When Sr₂PtZn₃Ga₄ (P-4m2) is calculated with r2SCAN, the a is 4.342 Å and the cell parameter along the c axis is 10.63 Å.
When the (110) surface of Y5Ir4Ni (P4/mmm) (9.4 Å film) is calculated with r2SCAN, the mean NN distance is 2.816 Å, the slab thickness d between the centres of the outermost atoms is 7.413 Å and the shortest interatomic distance is 2.662 Å.
When a (100) thin film of InAlO₃ (~10 Å thick, indexed on the ordered crystal's axes, outermost O replaced by Se) is calculated with HISS, the computed minimum vertical band gap is 2.536 eV.
We ran PBEsol on CsKIn₃ (I4/mmm) and found that its cell volume per atom is 37.4 Å³ per atom.
When the (10-10) face of hexagonal cesium trichlorovanadate(II) (P6₃/mmc) (12.4 Å thin film) is calculated with HSE06 (remark: not the ground state), the E_surf is 0.10 J m-2.
When Zr₅TiBSb₂ (Amm2) is calculated with r2SCAN, the average distance between Zr and its 2 nearest neighbours is 2.771 Å.
We ran MS1 on wolframite-type MgMoO4 (P2/c) (remark: doubtful: it includes the strain energy of another functional's geometry) and found that its E_form is -2.37 eV/atom. In the lab, MgMoO4 (C2/m) shows a formation enthalpy of -341.2 kcal/mol (298 K, EMF).
When Mg₃Zn₂Sn (P4/mmm) is calculated with HSEsol (remark: doubtful), the average DOS within approximately ±0.4 eV of the Fermi level is 0.275 states/eV per atom.
We ran HSE06 on ordered AgInS₀.₅Te₀.₅Se (C2) and found that its Debye temperature (elastic) is 183.9 K.
We ran r2SCAN on the (1 0 0) face of LaRuGe₃ (I4mm) (6.6 Å thin film) and found that its mean NN distance is 2.577 Å, its slab thickness d between the centres of the outermost atoms is 4.604 Å and its shortest interatomic distance is 2.371 Å.
We ran PBEsol+D3 on Cd2Zn3Se2Te3 (Cm) (remark: doubtful: it includes the strain energy of another functional's geometry) and found that its E_form is -0.34 eV/atom.
We ran PET-MAD-S 1.6 (machine-learned potential) on Hf6CN5 (Cmmm) and found that its E_form is -1.81 eV/atom.